DFT results

SrCa2F6 (I4/mmm); LDA; energy of formation -4.5 eV per atom
NbZr3Si2Ge2 (Pm); optB88-vdW; energy of formation -0.6 eV per atom